First-principles data

In<sub>2</sub>N<sub>5</sub>Sc<sub>3</sub> [R3m] was studied in optPBE-vdW, where its m<sub>e</sub>* equals 0.24 m₀.

Within PET-OMat-S (machine-learned potential), CoTa<sub>2</sub> [I4/mcm] (remark: without LO-TO splitting) is found to have a top zone-centre optical mode of 301 1/cm.